First-principles data

With DFT (LDA), we obtain for Sr2Ag5Ga3 (P-4m2) a D(E) averaged from about 0.4 eV below to about 0.4 eV above E_F of 0.345 states/eV per atom.